DFT results

Within DFT-r2SCAN, ZnGeAsP [I212121] is found to have a volume per atom of 21.2 Å³/atom.